Calculated properties

When a Ge–vacancy defect pair (Ge_{Ga}–V_{Ga}) in monoclinic gallium oxide (charge 0, spin 1, on the Ga site with 4 O at a mean 1.84 Å and the Ga site with 4 O at a mean 1.84 Å, about C2h symmetry, nucleus: Ga with 6 O at 1.92 to 2.11 Å, 3.47 Å from the atom with the most spin, mean of 2 alike) is calculated with DFT-HSE06 (remark: the isotropic part lacks core polarization), the smallest-magnitude principal value of the ⁶⁹Ga hyperfine tensor is -0.56 MHz, the gallium-69 hyperfine parameter along the principal axis of second-strongest coupling is -1.06 MHz and the ⁶⁹Ga A-tensor eigenvalue of largest magnitude is -1.31 MHz.